DFT results

r2SCAN+rVV10 gives In2SeS (R3m) an E_form of -0.7 eV per atom.
r2SCAN predicts that Sc6TlPbC2 (Fm-3m) has a calculated E_gap of 0.0 eV.
r2SCAN predicts that brizziite (sodium antimonate) has a r2SCAN-calculated ε_inf of 3.10.
r2SCAN, for the best-conducting or the mean polarisation predicts that Ba2BrF2 (P4/nmm) has a photon energy at which the interband ε2 reaches 1 for the best-conducting or the mean polarization of 6.82 eV and a lowest plasmon energy ħω_p (highest-conductivity or averaged polarization) of 1.03 eV.
r2SCAN+rVV10 gives BaBr2F (C2/c) a cell volume per atom of 28 A^3/atom.
DD-RSH-CAM gives Ca5Si2N6 (C2/m) a calculated E_gap of 4.4 eV.
r2SCAN+rVV10 gives KPdH2 (P4/mmm) a cell volume per atom of 14 A^3/atom.
r2SCAN, of the electrons alone, at long wavelengths predicts that LiV2ReO9 (P4/n) has an index of refraction of 1.983 and a n_max − n_min of 0.337.
r2SCAN, for one domain at 0 K gives potassium tetraperoxovanadate (I-42m) an abs(d33) of 0.0 pC/N.
r2SCAN gives BaZr(AsO4)2 (C2/m) a cell volume per atom of 16 A^3/atom.
r2SCAN gives Ca3Be3W2O12 (Ia-3d) a ρ of 5.60 g cm⁻³, an E_hull (compound itself excluded from the hull) of 45 meV/atom and a cohesive energy (E_coh) of 6.29 eV per atom.
r2SCAN gives BaNiSn2 (Cmcm) a hyperbolic bandwidth of 0.00 eV, a metric chroma (C*) of 1, a L* value of 71, an a* value of 1, a b* value of -1 and a lowest of the three principal plasma energies of 3.04 eV.